[PET-MAD-S 1.6 (machine-learned potential)] orthorhombic Ag2SbScSe4 in Cmme: formation enthalpy = -0.71 eV per atom